Computed values

PBEsol ΔSCF on HSE06 geometries predicts that a C atom (bonded to 1 C at 1.57 Å and 3 Si at 1.93 to 1.95 Å; 1.7 Å from the defect's centre; 3.9 Å into the 4H-SiC from the interface) at a Si vacancy (charge +1; spin moment 1 μB; 5.3 Å into the 4H-SiC from the interface) in a stack of SiO2/4H-SiC(11-20) stack (remark: atoms' shifts narrowly missed their lab check; one small model of the interface; the mean of any spin-split line; atoms move off their sites) has a core-level C 1s binding-energy shift (relative to the same atom without the defect) of 0.99 eV.
r²SCAN gives a Ga atom (bonded to 5 O; to 4 O without the defect; 2.87 Å from the defect) at interstitial H (charge -1; as a hydroxyl; nearest metals Ga at 2.5 Å, Zn at 2.5 Å, Zn at 2.6 Å, Ga at 2.7 Å and In at 2.9 Å) in amorphous phase of In-Ga-Zn-O with 1:3:2 cation stoichiometry (remark: such values missed their lab check; a learned potential made the glass; metals trap two of the electrons, and in HSE06 such forms are almost never as stable as charge +1; includes a lasting rearrangement of the glass) a quadrupole coupling C_Q of ⁷¹Ga of 11.1 MHz and a field-gradient asymmetry η of 0.87.